Simulation summary

At the BEEF-vdW level, tetragonal Ag₅F₄Br (I4/m) (remark: doubtful: it includes the strain energy of another functional's geometry) shows a formation energy of -0.99 eV per atom.
At the MACE-MPA-0 (machine-learned potential) level, tetragonal AuRb₂K₃O₂Te (P4̄m2) shows a formation energy of -1.11 eV per atom.
According to HSE, SrMg2Sn2 (P4/nmm) (remark: doubtful: it includes the strain energy of another functional's geometry) has a formation energy of -0.46 eV per atom.
According to GGA-PBEsol, CaCu2As2 (P4/nmm) has a formation energy of -0.53 eV per atom.
At the BEEF-vdW level, orthorhombic In₂AgCuSb₂S₈ (Imm2) shows a formation energy of -0.35 eV per atom.
At the r²SCAN level, orthorhombic CrThS₃ (Pnma) (remark: not the ground state; doubtful) shows a formation energy of -1.78 eV per atom.
According to r²SCAN, monoclinic Sn₂VTiS₈ (P2/m) (remark: doubtful: it includes the strain energy of another functional's geometry) has a formation energy of -0.81 eV per atom.
At the HSE level, monoclinic NbTa₃Se₃S₃ (Pm) shows a formation energy of -1.03 eV per atom.
According to PET-OMat-S (machine-learned potential), orthorhombic W₃SeS (Cmcm) (remark: doubtful: it includes the strain energy of another functional's geometry) has a formation energy of 0.06 eV per atom.
According to SevenNet-l3i5 (machine-learned potential), BaIr2PdGa4 (R-3m) has a formation energy of -0.51 eV per atom.
At the SOGGA level, hexagonal NiCa₂Si₃ (P6̄2m) (remark: doubtful: it includes the strain energy of another functional's geometry) shows a formation energy of -0.54 eV per atom.
According to MS-B86bl, ZrNb2Ti3Ge2Si (Amm2) (remark: doubtful: it includes the strain energy of another functional's geometry) has a formation energy of -0.71 eV per atom.
At the TM level, tetragonal Al₄PdSi (I4₁/amd) (remark: doubtful: it includes the strain energy of another functional's geometry) shows a formation energy of -0.24 eV per atom.
According to r²SCAN, In3AlN2AsP (P1) has a formation energy of -0.21 eV per atom.
At the MACE-MPA-0 (machine-learned potential) level, tetragonal CoV₂ (I4/mcm) shows a formation energy of -0.08 eV per atom.
According to r²SCAN, tetragonal InCuCl₄ (I4̄) has a formation energy of -1.06 eV per atom.